According to r2SCAN ΔSCF on HSE06 geometries, a C atom (bonded to 4 Si at 1.87 to 1.93 Å; 1.9 Å from the defect's centre; 1.3 Å into the 4H-SiC from the interface at the Si face (0001) of 4H-SiC) at a Si dangling bond (backed by three C) (charge 0; spin moment 1 μB; 0.7 Å into the 4H-SiC from the interface at the Si face (0001) of 4H-SiC) in a stack of nitrided SiO$_2$ on the 4H-SiC{0001} faces (remark: atoms' shifts narrowly missed their lab check; one small model of the interface; the mean of any spin-split line) has a C 1s binding energy shift with respect to the average in the interior of defect-free 4H-SiC of 0.27 eV. At the HSE06 level, F on O's site in amorphous In-Ga oxide (In:Ga = 3:1) (at an O site originally bonded to Ga at 1.84 Å, Ga at 1.88 Å, In at 2.18 Å) (remark: a learned potential made the glass; not checked against measurements; one site in one model; in a larger cell the conduction band may take its electrons) shows a (-/+) thermodynamic transition level below the conduction band edge of -0.86 eV. At the r2SCAN-D4/SMD//B3LYP-D4 with no outer waters level, the aqueous conversion of [Ti(C4H4O6)(OH)2(H2O)2] (distorted octahedral, singlet, ligand bound by 1 alcohol O and 1 carboxyl O, protonated at alcohol O and carboxyl O) to [Ti(C4H3O6)(OH)(H2O)2] (octahedral, singlet, ligand bound by 1 alcohol O and 2 carboxyl O, protonated at alcohol O) (balanced by liquid water; ligand, in any protonation state: L-tartrate) (remark: not checked against measurements) shows a standard Gibbs free energy change at 25 °C of 3.7 kJ/mol. At the LAK on r2SCAN geometries level, an In atom (bonded to 5 O; to 6 O without the defect; 2.40 Å from the defect) at an O vacancy (charge +2; the missing O was bonded to 1 In, 1 Ga and 1 Zn; nearest metals In at 2.4 Å, Zn at 2.4 Å, Ga at 3.2 Å, Ga at 3.3 Å and In at 3.4 Å) in amorphous phase of In-Ga-Zn-O with 1:3:2 cation stoichiometry (remark: such values missed their lab check, which had only other elements; a learned potential made the glass; includes a lasting rearrangement of the glass) shows a ¹¹⁵In C_Q of -148 MHz.